Computed values

r2SCAN run on Ni₅In in No. 191 finished: modulus of rigidity (G) = 71 GPa, E-modulus = 187 GPa
r2SCAN+DMFT at 600 K with a fixed double counting run on Er2CoAl3 in P63/mmc (remark: 4f levels left out) finished: smaller of the magnetic-ion shares of the valence and conduction band edge states in DMFT, taken as 0 when no gap exists or a wide band sets it = 0.00 %
r2SCAN run on CdZn4S5 in P3m1 finished: incompressibility = 73 GPa
r2SCAN run on Fe6CoGe in P4/mmm finished: enthalpy of formation = -0.07 eV atom⁻¹
r2SCAN+rVV10 run on chalcopyrite CuGaSe₂ in No. 122 finished: crystal density = 5.62 g/cm^3, formation energy with respect to competing phases = -39 meV/atom, cohesive energy = 3.70 eV atom⁻¹; vs experiment: density 5.57 g/cm³ (chalcopyrite, 298 K), cohesive energy 3.456 eV per atom (heat of atomization)
r2SCAN run on YSb3Te6 in R3m, (10-17) surface (remark: may be polar) finished: surface energy σ = 0.38 J/m2
r2SCAN run on CoSn in No. 198 finished: incompressibility = 129 GPa
r2SCAN+rVV10 run on Sb₆O₁₃ in No. 8 finished: net spin moment = 0.00 μ_B/atom